Computed values

Task: estimate the r²SCAN result for near-interfacial V_O defect containing 2 added H atoms, a-HfO2 on a-In2O3 (5.4 Å into the amorphous HfO2 from interface 1) (remark: one site in one model; one charge is only metastable; the passivant doesn't stay bonded at the defect; a nearby site is lower; a lower state of another sort isn't counted; the same calculation in HSE06 missed its lab check).
Answer: (+4/+2) charge transition level above the VBM of amorphous In2O3 1.71 eV